HSE06 hybrid DFT gives a sheet of Sn2PtSe6 (P-31m) (2 layers) an ionization energy of 6.46 eV.

HSE06 hybrid DFT predicts that the (001) surface of IrBiP (P21/c) (5.9 Å film) has a calculated band gap of 0.00 eV.

optB88-vdW predicts that monoclinic Mo₅V₃N₈ (P2/m, #10) has a density of states within about 0.4 eV of the Fermi level of 0.381 states/eV per atom.

BEEF-vdW predicts that B2 GaCo (Pm3̄m, #221) has a density of states within about 0.4 eV of the Fermi level of 0.622 states/eV per atom.

r2SCAN meta-GGA predicts that a (110) slab of AlRhRuNb (roughly 8 Å in thickness, outermost Al sites occupied by Ga) has a density of states within about 0.2 eV of the Fermi level of 0.552 states/eV per atom.

HSE06 hybrid DFT gives tetragonal Zn₂Pt₂La (I4/mmm, #139) a calculated band gap of 0.00 eV.

OFR2 gives K_Na in rhombohedral AgNaF₆ (R3̄, #148) (sublattice concentration 1/4) a calculated widest gap near the Fermi level of 1.621 eV and a calculated gap between filled and empty levels of 1.621 eV.

DFT-LDA predicts that the (110) surface plane of tetragonal AlRu₂Mo (P4/mmm, #123) (8.4 Å thick layer) has a calculated band gap of 0.00 eV.

r²SCAN+D3(BJ) predicts that V_O× (site 3 of 3) in monoclinic PtS₂O₈ (C2/m, #12) (33 atoms per supercell) has a mean outward shift of the defect site's first shell of neighbours of -0.128 Å and a largest shift of a host atom of 0.405 Å.

rVV10 predicts that P_S (site 2 of 3) in monoclinic Pt₂V₂S₃Se₅ (Cm, #8) (sublattice concentration 1/6) (remark: doubtful: it relaxed to a cell whose proportions differ from the given one's by over 8%) has a substitution energy of 0.84 eV.

rev-vdW-DF2 predicts that the (112̄0) surface plane of rhombohedral In₂Ni₂Mg₃ (R3̄m, #166) (11.2 Å thick layer) has a density of states within about 0.2 eV of the Fermi level of 0.455 states/eV per atom.

r²SCAN+D3(BJ) predicts that Rh_Mo in rhombohedral molybdenum disulphide (doped with 7.69% rhodium) has a lattice constant a of 3.186 Å, a lattice constant c of 18.34 Å, a mean distance from the doped site to its 6 nearest neighbours of 2.391 Å and a change in volume per atom of 0.371 %.

TPSS gives SnSi2N4 (P21/m) an electron effective mass of 0.39 electron masses.

HSE06 hybrid DFT predicts that Zr_W (next to 9 Al and 3 Cu) in trigonal Al₈CuAgW₂ (P312, #149) (sublattice concentration 1/6) has a substitution energy of -0.57 eV.

r2SCAN meta-GGA gives the (010) surface plane of orthorhombic Y₂CaTe₃ (Immm, #71) (6.1 Å thick layer) a surface energy of 0.36 J/m².

PBEsol+DMFT predicts that the (100) surface plane of monoclinic chromium diphosphide (CrP₂) (C2/m, #12) (10.6 Å thick layer) has a calculated band gap of 0.00 eV.

TM gives Y_Ag× in tetragonal AgAuPdY (I4̄m2, #119) (32 atoms per supercell) a density of states within about 0.4 eV of the Fermi level of 0.486 states/eV per atom.

PET-MAD-S 1.6 (machine-learned potential) predicts that tetragonal MgSr₈ (I4/mmm, #139) has an elastic constant C44 of 12.93 GPa, a highest zone-centre vibration of the computed cell of 121.0 cm⁻¹ and a Poisson's ratio (Hill average) of 0.314.

MS-B86bl gives Ti_V× in a sheet of V₂TiSe₆ (27 atoms per supercell) (remark: doubtful) a net spin moment of the cell of 6.656 μB.

r2SCAN meta-GGA gives Hᵢ× in tetragonal GaCuZrGe (P4/nmm, #129) (32-atom supercell, referenced to the pure elements) a formation energy of 0.23 eV.

PET-OMat-S (machine-learned potential) gives Sn3Ge2Si (I-4m2) a formation energy of 0.07 eV per atom.

HSE03 predicts that Pd7WAl16 (P4/mmm) (far pair) (remark: doubtful: it includes the strain energy of another functional's geometry) has an interaction energy of the pair (negative for attraction) of -0.185 eV.

SCAN0 gives P_As in trigonal Sn₂As₂Te₅ (P3̄m1, #164) (doped with 12.5% phosphorus) (remark: doubtful) a calculated widest gap near the Fermi level of 0.753 eV and a calculated gap between filled and empty levels of 0.753 eV.

OFR2 gives Ba2HfZr2O8 (C2/m) an energy of mixing from Ba2Hf3O8 and Ba2Zr3O8 in the C2/m structure of -4.000 meV/atom.

HSE06 hybrid DFT gives Br_C (site 3 of 4) in 8H-silicon carbide (P6₃mc, #186) (doped with 12.5% bromine) a calculated gap between filled and empty levels of 0.000 eV.

MGGAC gives the (111) surface of Ca8Rh (Fm-3m) (19.1 Å film) (remark: doubtful) a density of states within about 0.2 eV of the Fermi level of 0.769 states/eV per atom.

r2SCAN meta-GGA predicts that the (112̄0) surface plane of trigonal Cd₃S₂Te (P3m1, #156) (8.5 Å thick layer) has an ionization energy of 5.85 eV.

HSE06 hybrid DFT gives the (101̄0) surface plane of hexagonal Bi₂PdCa₆ (P6̄2m, #189) (21.7 Å thick layer) a calculated band gap of 0.00 eV.

r²SCAN+D3(BJ) predicts that the (101̄0) surface plane of hexagonal AlCu₁₁ (P6̄2m, #189) (3.8 Å thick layer) has a calculated band gap of 0.00 eV.

HLE16 predicts that rhombohedral CuLuO₂ (R3̄m, #166) has a calculated widest gap near the Fermi level of 3.384 eV and a calculated gap between filled and empty levels of 3.384 eV.

PET-OMat-S (machine-learned potential) gives the (110) surface of ScZrRuCo (F-43m) (11.2 Å film) a surface energy of 1.75 J/m².

r2SCAN meta-GGA gives a neutral Ag vacancy in BeAgVO4 (I-4) (35-atom cell) a net spin moment of the cell of 1 μB and a largest spin moment on one atom of 0.142 μB.